Simulation summary

crystal & symmetry & system & functional & remark & total magnetic moment per atom [μB per atom] \\
\hline
LuNi5 & P6/mmm & +2% uniaxial strain along [0001] & HSE & doubtful: the run may have ended in a false, metastable or unconverged electronic or spin state & 0.4 \\